Calculated properties

With PBEsol, we obtain for InAlO₃ in R3c (-2% biaxial strain in the (0001) plane) an effective mass of electrons of 0.30 m0.